Simulation summary

Q: What does SCAN+rVV10 give for substitutional Mn on the Ge site in Hf2Ge [No. 140] (1/8 substitution) (remark: doubtful: it includes the strain energy of another functional's geometry)?
A: The substitution energy E_sub is 2.76 eV.

Q: What does OFR2 give for substitutional Pb on the Ag site (next to 10 Ag and 2 Sn) in Ag8Sn [No. 139] (1/24 substitution) (remark: doubtful: it includes the strain energy of another functional's geometry)?
A: The substitution energy E_sub is 0.66 eV.

Q: What does DFT-PBEsol give for substitutional In on the Cd site in BaCdOSe [No. 186] (1/8 substitution)?
A: The substitution energy E_sub is 0.68 eV.

Q: What does rMS-RPBEl give for substitutional Si on the N site (site 2 of 2) in orthorhombic MgGeN2 (1/16 substitution)?
A: The substitution energy E_sub is 4.59 eV.

Task: estimate the hybrid DFT (HSE06) result for Ge substituting for Ga in BaGa2O4 [Ama2] (1 in 12) (remark: doubtful: it includes the strain energy of another functional's geometry).
Answer: substitution energy E_sub 2.46 eV

Q: What does DFT-PBEsol give for substitutional Mg on the Ge site in WGe2 [No. 139] (1/18 substitution)?
A: The substitution energy E_sub is 0.34 eV.

Task: estimate the r²SCAN+SOC result for Ta substituting for Hf in K2HfPoO6 [Fm-3m] (1 in 4).
Answer: substitution energy E_sub 0.63 eV

Q: What does DFT (r2SCAN) give for substitutional Mn on the vanadium site (6-fold site) in NbV2 [No. 194] (1/24 substitution)?
A: The substitution energy E_sub is -0.30 eV.

Task: estimate the DFT (r2SCAN) result for substitutional Ga on the Ge site in Y2CdGe2 [No. 127] (1/12 substitution).
Answer: substitution energy E_sub 0.30 eV

Task: estimate the DFT (LDA) result for substitutional Ga on the In site in MgZr2In [No. 123] (1/8 substitution) (remark: doubtful: it includes the strain energy of another functional's geometry).
Answer: substitution energy E_sub -0.14 eV

Q: What does hybrid DFT (HSE06) give for substitutional Ga on the B site in NaBH4 [No. 137] (1/8 substitution) (remark: doubtful: it includes the strain energy of another functional's geometry)?
A: The substitution energy E_sub is 1.76 eV.

Task: estimate the mBEEF result for substitutional Fe on the Ru site in Ta6CrRu [No. 139] (1/4 substitution) (remark: doubtful: it includes the strain energy of another functional's geometry).
Answer: substitution energy E_sub 1.19 eV